Computed values

HSE gives tetragonal BaSrZnN₂ (P4/mmm, No. 123) (carriers: both) a HSE06 minimum direct CB1–CB2 splitting near the CBM of 0.03 eV, a minimum vertical separation between the two lowest conduction bands near the CBM (HSE06, up to 5 eV) of 0.03 eV, a HSE06 hole effective mass along the lightest direction of 0.66 m_0, a hole density-of-states effective mass (HSE06) of 1.58 m_0, an assured hole density-of-states effective mass (HSE06) of 1.58 m_0 and a p-type Fermi surface complexity factor calculated with the HSE06 hybrid functional of 2. a calculation of masses (PBEsol's bands fitted to HSE06's, with spin-orbit coupling) gives orthorhombic CsIO₃ (cesium iodate) (Pmn2₁, No. 31) (carriers: both) a HSE06 minimum direct CB1–CB2 splitting near the CBM of 0.39 eV, a direction-averaged hole mass from HSE06 of 0.87 m_0, a HSE06 hole effective mass along the lightest direction of 0.60 m_0, a maximum effective mass of holes over all directions with the HSE06 hybrid functional of 1.30 m_0, a hole density-of-states effective mass (HSE06) of 0.86 m_0 and an assured hole density-of-states effective mass (HSE06) of 0.86 m_0.